Task: estimate the r²SCAN result for Nb15Si4N21 [P3m1].
Answer: largest atomic moment 0.12 μB, magnetisation 0.02 T and size of the spin polarisation at Fermi level 15 %

Q: What does r²SCAN give for TaOsSb3 [P-4c2]?
A: The volume is 21.2 Å³/atom.